Simulation summary

DFT (PBEsol) gives MgCd2S3 (P3m1) (-3% biaxial strain in the (0001) plane, other dimensions held) (remark: without LO-TO splitting) a highest phonon wavenumber at q = 0 (without LO–TO splitting) of 399 1/cm.